| Formula | System | Functional | Remark | Vertical level above valence band of monolayer WSe2 (charge 0 to +1) [eV] | Franck-Condon shift in the final state of the 0 → +1 charge transition [eV] | Total mass-weighted displacement, +1/0 [amu^½ Å] |
|---|---|---|---|---|---|---|
| an O vacancy near the interface of amorphous HfO2 on monolayer WSe2 | 4.2 Å into the amorphous HfO2 from interface 2, at a site bonded to 3 Hf | HSE06+D3(BJ) | one site in one model; a metastable level; not converged with the cell's size; this method missed its lab check; includes rebonding | 0.32 | 1.06 | 10.1 |